DFT results

DFT (LDA) gives bilayer GeI<sub>2</sub> in antiparallel alignment as it slides from the AbC AcB to the AbC BaC configuration (stacking written from the bottom layer up, anion sites capitalized) (remark: not checked against measurements) an energy of a shear domain wall (Frenkel-Kontorova model) of 0.453 eV/nm, an energy of a tensile domain wall (Frenkel-Kontorova model) of 0.740 eV/nm and a width of a tensile domain wall (Frenkel-Kontorova model) of 4.60 nm. DFT (LDA) gives MoSSe (Se-Mo-S upward) sliding atop MoSSe (S-Mo-Se upward) from AbA BcB to AbA CaC stacking (biaxial strain ε = -4%, site order: bottom to top, uppercase = anion) (remark: not checked against measurements) an energy of a shear domain wall (Frenkel-Kontorova model) of 1.039 eV/nm, an energy of a tensile domain wall (Frenkel-Kontorova model) of 1.641 eV/nm and a width of a tensile domain wall (Frenkel-Kontorova model) of 7.29 nm. r2SCAN+rVV10 gives the AcBbA BcCaB to AcBbA CaAbC sliding transition in a bilayer of α-In<sub>2</sub>Se<sub>3</sub>-type In<sub>2</sub>S<sub>3</sub> with the fourfold sides facing (biaxial strain ε = -2%, site order: bottom to top, uppercase = anion) (remark: not checked against measurements; a layer's own planes slip at some shifts, so it may keep its form only by symmetry) an energy of a shear domain wall (Frenkel-Kontorova model) of 0.651 eV/nm, an energy of a tensile domain wall (Frenkel-Kontorova model) of 1.226 eV/nm and a width of a tensile domain wall (Frenkel-Kontorova model) of 7.23 nm. DFT (LDA) predicts that a parallel GaSe bilayer along the AbbA BccB → AbbA CaaC sliding path (biaxial strain ε = -2%, site order: bottom to top, uppercase = anion) (remark: not checked against measurements) has an energy of a shear domain wall (Frenkel-Kontorova model) of 0.683 eV/nm, an energy of a tensile domain wall (Frenkel-Kontorova model) of 1.130 eV/nm and a width of a tensile domain wall (Frenkel-Kontorova model) of 7.60 nm. rev-vdW-DF2 gives a bilayer of WSiGeN4 (N-Ge-N-W-N-Si-N from the bottom) on WSiGeN4 (N-Si-N-W-N-Ge-N from the bottom) sliding from AbBcBbA BcCaCcB to AbBcBbA CaAbAaC stacking (stacking written from the bottom layer up, anion sites capitalized) (remark: not checked against measurements) an energy of a shear domain wall (Frenkel-Kontorova model) of 1.519 eV/nm, an energy of a tensile domain wall (Frenkel-Kontorova model) of 2.548 eV/nm and a width of a tensile domain wall (Frenkel-Kontorova model) of 11.96 nm.